DFT results

[r2SCAN+rVV10] VLiBr4 (space group P2/m, #10), magnetic ordering: UUD: max. atomic spin moment ms = 1.813 Bohr magnetons, E − E(FM start) = -2.152 meV per V atom
[WC] Cr2O3 (space group Immm, #71), magnetic ordering: UUD: max. atomic spin moment ms = 2.727 Bohr magnetons, ΔE relative to the FM-initialised state = -52.09 meV per Cr atom; vs observed: Cr2O3 (R-3c): ordered moment = 2.76 μB (for Cr, extrapolated to 0 K)
[HSE06] CsVSe2 (space group C2/c), spins alternating (110) planes (remark: doubtful: a missing or small moment may come from starting with too little spin, or none): max. atomic spin moment ms = 0.001 Bohr magnetons
[LAK] Mg5VO6 (space group C2/m): max. atomic spin moment ms = 2.627 Bohr magnetons
[r2SCAN] LaNi2S4 (space group I41/a), spins ferromagnetic: max. atomic spin moment ms = 0.446 Bohr magnetons
[PBE0-1/3] ErSBr (space group Pmmn): max. atomic spin moment ms = 3.001 Bohr magnetons
[mTASK] Cs2FeBrF6 (space group I4/mmm), spins alternating (101) planes: max. atomic spin moment ms = 4.388 Bohr magnetons
[PBEsol] Al2Co3 (space group P4/mmm, #123): max. atomic spin moment ms = 1.780 Bohr magnetons
[WC] AlCuFe (space group P4/nmm, #129), moments alternating up-down-up-down: max. atomic spin moment ms = 0.878 Bohr magnetons, energy referenced to the calculation started from parallel spins = 277.0 meV per Fe atom
[LDA] KNaMnH6 (space group P4/nmm): max. atomic spin moment ms = 2.875 Bohr magnetons, energy difference ΔE with respect to the F-43m ordered configuration = -13.44 meV atom⁻¹
[r2SCAN] NiOF3 (space group C2/m, #12), uniaxial [010] strain of -1.6%: max. atomic spin moment ms = 2.045 Bohr magnetons
[r2SCAN] NiVLa2O6 (space group R-3, #148), under biaxial strain of +1% in the (0001) plane (remark: not the ground state): max. atomic spin moment ms = 1.624 Bohr magnetons, strain energy Es = 2.251 meV atom⁻¹, half-trace of the in-plane stress tensor (compression negative) = 3.315 GPa
[r2SCAN] half-Heusler CoVSb, collinear uudd ordering: max. atomic spin moment ms = 1.484 Bohr magnetons, E − E(FM start) = 32.82 meV per V atom
[LDA] VKCs2Br6 (space group Fm-3m, #225), alternating spin-up and spin-down (111) planes: max. atomic spin moment ms = 1.907 Bohr magnetons
[LDA] MnRb2Cl6 (space group Fm-3m, #225), noncollinear tetrahedral spin configuration: max. atomic spin moment ms = 2.685 Bohr magnetons, energy relative to the ferromagnetically initialized state = -11.34 meV per Mn atom
[TASK] Mn2STe (space group I-42d) (remark: not the ground state): max. atomic spin moment ms = 4.572 Bohr magnetons